{"formula": "TiMoSi4", "sg": "F222", "case": "-2% uniaxial strain along [100]", "xc": "PBEsol", "lattice constant a [Å]": 4.559, "lattice constant b [Å]": 8.198, "lattice constant c [Å]": 8.561, "density [g/cm³]": 5.317, "mean distance to the nearest neighbour [Å]": 2.501, "shortest distance from Ti to its first shell of neighbours [Å]": 2.534}
{"formula": "HfZr3CN3", "sg": "R3m", "case": "(0001)-plane biaxial strain: -1.2%", "xc": "PBE", "lattice constant a [Å]": 3.221, "lattice constant c [Å]": 32.28, "density [g/cm³]": 8.696, "mean distance to the nearest neighbour [Å]": 2.272, "shortest distance from N to its first shell of neighbours [Å]": 2.247, "longest distance from N to its first shell of neighbours [Å]": 2.357}